{"compound": "Gd6CmO12", "space_group": "R-3", "method": "r2SCAN", "energy of formation [eV/atom]": -3.42}
{"compound": "LiFe3Rh4", "space_group": "Im-3m, no. 229", "method": "r2SCAN", "largest atomic moment [μB]": 3.42, "magnetisation [T]": 1.50, "size of the spin polarisation at Fermi level [%]": 17, "lead of parallel spins over the best other order [meV per magnetic atom]": 109}